formula; symmetry; system; functional; remark; result
quartz (SiO2); P3_221; defect pair of F in an interstitial position and O-site C, charge -1, atom: Si with 3 O at 1.64 to 1.66 Å and 1 C at 1.74 Å, 1.7 Å from the defect; HSE06 ΔSCF on r²SCAN geometries; "such values missed their lab check; the frozen core may make Si's shifts 10 to 20% too large"; Si 2p binding energy shift with respect to the pristine bulk -2.47 eV
amorphous HfO2 with 6.7 OH per nm²; -; reaction WCl5 → WCl4* + Cl*, 1.19 nm² cell; r²SCAN+rVV10; "one patch of a glass that a learned potential made; other bonds change too"; "Bader net atomic charge of the reacting Hf at the saddle point 2.74 e; Bader net atomic charge of the reacting O at the saddle point -1.04 e; Bader net atomic charge of the reacting W at the saddle point 2.42 e; Bader net atomic charge of the reacting Cl at the saddle point -0.69 e"
molecular O2 at an interstitial site in a-Ga2O3; -; charge state 0, S = 1 O2 molecule, metal coordination number 0 for both O atoms; r²SCAN; a learned potential made the glass; "O–O bond length 1.204 Å; highest harmonic wavenumber of the defect with the host atoms frozen 1610 cm⁻¹; average partial charge of that oxygen from Bader analysis -0.03 e"
interstitial H in amorphous In-Ga-Zn oxide (In:Ga:Zn = 5:1:3); -; 168-atom sample no. 3; r²SCAN + transition-state theory; "a learned potential made the glass; the activation energy is too high, to judge by measurements"; "diffusion activation energy of the defect (charge state +1, 100–400 °C) 1.18 eV; log10 of the pre-exponential factor of the diffusion coefficient in cm²/s, q = +1, from 100 to 400 °C -1.9"
nickel silicide (NiSi2); Fm-3m; suspended (111)-oriented film, 0.93 nm in thickness,, 9 atomic layers thick, Si surface and Ni subsurface layers 0.78 Å apart on each side before relaxation, [10-1] transport at 300 K, resolved by projection onto atom-centered spheres; r²SCAN; -; "fraction of the ballistic conductance carried by layer 1 from the top (Si) 10.9 %; fraction of the ballistic conductance carried by layer 2 from the top (Ni) 23.1 %; fraction of the ballistic conductance carried by layer 3 from the top (Si) 3.6 %; fraction of the ballistic conductance carried by layer 4 from the top (Si) 4.8 %; fraction of the ballistic conductance carried by layer 5 from the top (Ni) 15.1 %"
pristine Rh(111); -; "C atom (in CO; bonded to O, and to 3 Rh of the surface; one of 2 alike) of reacted W(CO)6 (split into C4O4W (on Rh) and 2 × CO (on Rh)), adsorbed at an areal density of 1.01/nm²"; PBEsol ΔSCF on r²SCAN+rVV10 geometries; "its lab check passed, but had no case like this; other products may be lower"; EB(C 1s) (EF = 0, calibrated to one experimental line) 285.39 eV
180° domain boundary on (10-10) in wurtzite Ga0.667Y0.333N; -; IDB* zigzag inversion boundary, a single random decoration of 216 lattice sites; r²SCAN on r²SCAN+rVV10 geometries; not checked against measurements; "domain wall energy 161 mJ/m²; average Peierls-type barrier for one-step motion of a flat domain wall 315 mJ/m²"
cubic diamond (C); -; substitutional Ca dopant; G0W0@r²SCAN + r²SCAN relaxation energies; "the host's gap may be too narrow; not converged with the cell's size; not checked against measurements"; transition level ε(0/-) measured from the VBM 2.75 eV
an O vacancy with added Cl near the interface of amorphous SiO2 on amorphous InGaZnO4; -; 1.2 Å into the amorphous InGaZnO4 from interface 2; r²SCAN; "one site in one model; includes a wider rearrangement of the stack; a lower structure may be missing; not checked against measurements"; "reaction energy for defect passivation using Cl2 molecules as source or sink of atoms, Fermi level at the middle of the amorphous InGaZnO4 band gap (exothermic negative) -2.04 eV; reaction energy of passivation by HCl with release of 1/2 H2, Fermi level at midgap of amorphous InGaZnO4 (negative = exothermic) -1.07 eV"
one Mo atom on free-standing monolayer h-BN with a six-atom hole (one ring) whose 6 rim atoms each carry one H; -; -; rev-vdW-DF2 on r²SCAN+rVV10 geometries; "the same calculation in r2SCAN+rVV10 missed its lab check; a lower state that displaces an atom of the sheet isn't counted"; "binding strength at the deepest site, measured from the isolated atom (positive if bound) 0.33 eV; most favourable site energy, adatom on the perfect sheet taken as zero -0.07 eV"
H2PO4⁻-assisted Si–O hydrolysis step in the aqueous etching of SiO2 (modeled by the Si(OSiH3)2(OH)-OSiH3 cluster); -; associative attack at 1 molar etchant, with 3 more water molecules included explicitly; LC-ωPBE-D3(BJ)/SMD//B3LYP-D4; "this method missed its lab check; the change with temperature is unreliable"; "log10 of the per-bond transition state theory rate in s⁻¹ at 80 °C in 1 M etchant 2.0; log10 of the per-bond transition state theory rate in s⁻¹ at 160 °C in 1 M etchant 2.0"
bare W(110) surface; -; "reaction Hf(OtBu)4 → C16H35HfO4* + H* (by C-H scission; Hf(OtBu)4 = tetrakis(tert-butoxo)hafnium) at a full inhibitor layer of ethanol (bound by EtOH → C2H5O* + ½ H2; 6.7 per nm²), 1.48 nm² periodic slab, gas held at 10 Pa"; transition-state theory on optB88-vdW//r²SCAN+rVV10; "not checked against measurements; an unconfirmed saddle; with estimated vibrations"; "Arrhenius activation energy referenced to the adsorbed state at 250 °C 2.55 eV; log10[k(250 °C)/s⁻¹] for the adsorbed precursor state reacting -14.8; base-10 logarithm of the reactive sticking coefficient, 250 °C -26.1"
second activated complex in the rupture of the Si–N bond of Si(OH)3–NH2 (a cluster mimicking silicon nitride) by OH⁻ in aqueous medium; -; "3 further explicit waters, etchant at 1 mol/L, associative path; at this point: H transfer"; B3LYP-D4/C-PCM; -; "Si–N_LG distance (LG: leaving group) 1.866 Å; imaginary frequency magnitude 864 cm⁻¹"
the gas-phase dissociative electron attachment e⁻ + SnMe2(OH) → SnMe2 + OH⁻; -; -; ωB97M-V//ωB97X-D3(BJ); not checked against measurements; thermodynamic threshold energy at 0 K 1.11 eV
tantalum phosphide (TaP); I4_1md; freestanding [100]-oriented nanowire, 0.98 nm in diameter,, wire stoichiometry Ta8P8, 16 atoms in the 1D unit cell; r²SCAN; -; "fraction of bulk bonds broken in the ideal cut (bond cutoff 3.03 Å) 23 %; proportion of under-coordinated atoms in the unrelaxed, as-cut geometry 62 %"
aqueous conversion of [Cu(H2NSO3)(H2O)5]⁺ (octahedral, doublet, ligand bound by 1 amide N) to [Cu(H2NSO3)(H2O)4]⁺ (square pyramidal, doublet, ligand bound by 1 amide N); -; "balanced by liquid water; ligand, in any protonation state: sulfamate"; r²SCAN-D4/SMD//B3LYP-D4 with no outer waters; not checked against measurements; ΔG° at 25 °C 4.7 kJ/mol
3C-SiC; F-43m; N in an interstitial position, most stable configuration of each charge state; r²SCAN; not checked against measurements; "relaxation volume for q = +2, EF at the VBM 10.4 Å^3; relaxation volume for q = +2, EF at the CBM 9.5 Å^3; lowest (most negative or least positive) strain derivative of the formation energy among defect orientations, (001) biaxial tension, charge state +2, Fermi level at the valence band maximum -260 meV/%; largest (most positive) strain derivative of the formation energy among defect orientations, (001) biaxial tension, charge state +2, Fermi level at the valence band maximum -77 meV/%; strain sensitivity of the defect formation energy under [110] uniaxial tensile stress, signed minimum over orientations (q = +2, Fermi level at VBM) -138 meV/%; max ∂E_form/∂ε for [110] uniaxial stress, tension positive, maximum taken over orientations, charge state q = +2, εF = VBM -31 meV/%"
amorphous oxide with a metal composition of In:Ga:Zn = 5:1:6; -; O atom (bonded to 1 In and 3 Zn at 1.94 to 2.05 Å), pristine structure from quench run 4; LAK on r²SCAN geometries; "such values missed their lab check; a learned potential made the glass"; oxygen-17 quadrupolar coupling C_Q -3.33 MHz
gas-phase ligand exchange via proton transfer WCl6 + (CH3)2NNH2 → W(CH3N(CH3)NH)Cl5 + HCl; -; -; ωB97X-D3(BJ); -; "ΔrS(298 K, 1 bar) -21.2 J/(mol K); zero-point energy correction to the reaction enthalpy -10.2 kJ/mol"
Ru(0001) (clean) vs. a-SiO2 (4.1 OH nm⁻²); -; "initial uptake of (benzene)(1,3-cyclohexadiene)ruthenium after the inhibitor acetic acid (100 Pa; a layer with a one-molecule gap in each cell wherever it stays), under 10 Pa of precursor"; transition-state theory on optB88-vdW//r²SCAN+rVV10 (no better than guessing on published processes); "r2SCAN+rVV10 missed its lab check on sticking probabilities; first steps on ideal surfaces, not a film's selectivity; one patch of a glass that a learned potential made; the limits are for a further step that takes 1 s or no time; the slab has a lower form; this approach missed its lab check on selectivity; uptake on Ru(0001) is rough; uptake on SiO2 is rough"; "lower bound on the orders of magnitude by which uptake is faster on Ru(0001) than on SiO2 at 150 °C -15.0; upper bound on log10 of the uptake-rate ratio, Ru(0001) to SiO2, at 150 °C -7.6"
the gas-phase dissociation As(NMe2)2⁻ → As(NMe2)⁻ + NMe2; -; -; ωB97M-V//ωB97X-D3(BJ); not checked against measurements; reaction energy for dissociation at 0 K 2.36 eV
polar orthorhombic (Pca21) ZrO2 with Se on 1.56% of the anion sites; -; stress-free, Zr32O63Se cell; HSE06; not checked against measurements; mean optical dielectric constant 4.82
OH⁻-induced splitting of the Al–O bond in a water-solvated aluminum silicate cluster (Al(OH)2(H2O)-OSi(OH)3); -; 3 further explicit waters, etchant at 1 mol/L; ωB97M-V/SMD//B3LYP-D4; "this method missed its lab check; includes the metal's uptake of water; the metal may hold too few waters; forms with a further bridge, which can be much lower, were left out"; "G_rel of the reactant complex (RC) at 25 °C, with the infinitely separated reactants set to zero -74.2 kJ/mol; Gibbs free energy change from the separated reactants to the product complex at 25 °C -56.2 kJ/mol"
disordered RuO2 layer on Ru(0001), with 3.8 OH per nm² (a model of ruthenium's native oxide); -; "MoCl5 adsorbed on a full inhibitor layer of (dimethylamino)trimethylsilane (bound by SiMe3(NMe2) + H* → SiC3H9* + C2H7N; 2.5 per nm²), simulation cell cross-section 1.57 nm²"; optB88-vdW//r²SCAN+rVV10; "not checked against measurements; its electronic state is in doubt; one patch of a glass that a learned potential made"; molecular adsorption energy, E(surface + molecule) − E(surface) − E(molecule) -0.82 eV
transition state of the gas-phase oxidative addition Ru(C2H5)Cp(CO) + CH3OH → RuH(C2H5)(CH3O)Cp(CO); -; along the singlet reaction coordinate; ωB97X-D3(BJ); -; "imaginary frequency magnitude 964 cm⁻¹; q_Hirshfeld (first reactant fragment) 0.21 e"
gaseous BH3; -; name: borane; B2GP-PLYP-D3(BJ)//ωB97X-D3(BJ); -; "vertical ionization potential 13.15 eV; IP_ad 11.86 eV"
O site occupied by Cl in a stack of amorphous SiO2 between two TaN(001) contacts with an extra 4.0 O per nm²; -; mixed Si/Ta site (1 Si, 1 Ta), 2.5 Å from the electrode's outermost plane at interface 1, 8.0×10¹³ cm⁻²; r²SCAN; one site in one model; "ΔN_Bader of the electrode due to the defect (positive for electrons gained) 0.53; shortest bond length of the Cl atom, to Si 2.09 Å; net Bader charge of the Cl atom -0.78 e"
gaseous InCl2(NC4H8)⁻; -; doublet, anion of: dichloro(pyrrolidino)indium; ωB97X-D3(BJ); -; zero-point vibrational energy (ZPVE) 3.271 eV
dissociative electron capture by gaseous Ni(CO)3(PH3) to form the Ni(CO)3⁻ anion and neutral PH3; -; -; r²SCAN-D4//ωB97X-D3(BJ); "not checked against measurements; the double hybrid and the other functionals disagree"; thermodynamic threshold energy at 0 K -0.35 eV
gas-phase dissociative electron attachment e⁻ + BMe2F → BMeF⁻ + CH3; -; -; B2GP-PLYP-D3(BJ)//ωB97X-D3(BJ); not checked against measurements; thermodynamic threshold energy at 0 K 4.19 eV
isolated slab with 5 metal-atom layers built from bulk P21/c ZrO2 in the (111) orientation; -; 4 H2O adsorbed on each surface per 49 Å² cell; r²SCAN+rVV10; "not checked against measurements; sensitive to the arrangement of H; the k-mesh can miss a band edge"; mean electron affinity χ of the two faces, referenced to the bulk conduction band minimum 2.26 eV
a-Ga-Zn-O (cation ratio Ga:Zn = 1:1); -; "O atom (neighbours Ga at 1.82 Å (which has 4 O), Zn at 1.97 Å (3 O), Zn at 1.98 Å (4 O); 2.76 Å from the defect) at interstitial H (charge -1; as H on metal; nearest metals Zn at 1.7 Å, Zn at 1.9 Å, Ga at 2.4 Å, Ga at 3.2 Å and Zn at 3.3 Å)"; r²SCAN; "not checked against measurements; a learned potential made the glass; usually not the lowest form at this charge; without the cell's charged background, about 0.2 eV higher per unit of positive charge; with the core hole its sign may differ"; "O 1s binding energy shift in the initial-state approximation, relative to the O mean in the pristine film -0.49 eV; O 1s binding energy shift without final-state effects, relative to the same atom in the absence of the defect -0.33 eV"